When Cd3SeTe2 [P3m1] (+1% uniaxial strain parallel to [1-100]) is calculated with PBE, the calculated bandgap is 0.22 eV.